We ran AM05 on melilite-type Ba2CdGe2O7 (on the lattice of Ba2ZnGe2O7) and found that its hole effective mass (harmonic mean over directions) is 1.633 m₀.

When rhombohedral BaAl2TiO6 in R32, #155 is calculated with r2SCAN, the hole effective mass (harmonic mean over directions) is 1.019 m₀.

When Cr2O3 in R-3c is calculated with PBEsol (remark: doubtful), the hole effective mass (harmonic mean over directions) is 2.401 m₀.

When HfZrO4 in R-3m is calculated with PBE, the hole effective mass (harmonic mean over directions) is 0.706 m₀.

When cubic Ag2LiScCl6 in Fm-3m, #225 (at 1.5 GPa) is calculated with PBE, the hole effective mass (harmonic mean over directions) is 1.384 m₀.

We ran LDA on monoclinic copper(I) tetrabromoaluminate in C2/m, #12 (remark: doubtful) and found that its hole effective mass (harmonic mean over directions) is 1.594 m₀.

We ran optB88-vdW on rhombohedral GeSnSSe in R3m, #160 and found that its hole effective mass (harmonic mean over directions) is 0.221 m₀, its Voigt–Reuss–Hill shear modulus is 20.79 GPa, its Young's modulus E in the Hill approximation is 52.35 GPa, its stiffness matrix element C11 is 83.82 GPa and its stiffness matrix element C12 is 24.63 GPa.

When a 2D slab of WMoTe4 (+1% biaxial strain in its plane) is calculated with PBEsol, the hole effective mass (harmonic mean over directions) is 0.517 m₀, the strain-induced change in total energy is 2.282 meV/atom and the average in-plane stress σ2D (+ tensile, − compressive) is 1.074 N/m.

We ran PBEsol on hexagonal NaAlSiO4 in P6_3, #173 (remark: doubtful) and found that its hole effective mass (harmonic mean over directions) is 1.978 m₀.

We ran PBE on monoclinic Ga2AlN3 in Cm, #8 (-4.5% biaxial strain in the (100) plane, other dimensions held) and found that its hole effective mass (harmonic mean over directions) is 0.594 m₀, its strain-induced change in total energy is 67.80 meV/atom and its avg. in-plane stress (+ = tension) is -23.06 GPa.

We ran PBEsol on tetragonal Mg2ZnO3 in I4/mmm, #139 (+0.8% biaxial strain in the (001) plane) and found that its hole effective mass (harmonic mean over directions) is 0.852 m₀, its strain-induced change in total energy is 0.989 meV/atom and its avg. in-plane stress (+ = tension) is 2.301 GPa.

When tetragonal Tl2PbSnF6 in P4/mmm, #123 is calculated with PBEsol, the hole effective mass (harmonic mean over directions) is 0.243 m₀.

We ran PBE on rhombohedral InAl3P4 in R3m, #160 (-0.75% biaxial strain in the (10-10) plane) and found that its hole effective mass (harmonic mean over directions) is 0.357 m₀, its strain-induced change in total energy is 1.216 meV/atom and its avg. in-plane stress (+ = tension) is -1.162 GPa.

When monoclinic YLuSi2O7 in C2, #5 (-1.6% uniaxial strain along [001]) is calculated with PBE (remark: doubtful), the hole effective mass (harmonic mean over directions) is 2.362 m₀.

When CdSnO3 in R32 (+2.25% uniaxial strain along [1-100]) is calculated with PBE (remark: doubtful), the hole effective mass (harmonic mean over directions) is 1.719 m₀.

We ran PBEsol on monoclinic Sc2GeSiO7 in Cm, #8 (remark: doubtful) and found that its hole effective mass (harmonic mean over directions) is 2.916 m₀.